Calculated properties

PET-OMat-S (machine-learned potential) run on Mg2Zn3SSe4 (space group R3m) (remark: without LO-TO splitting) finished: ω_max(Γ) = 324 cm⁻¹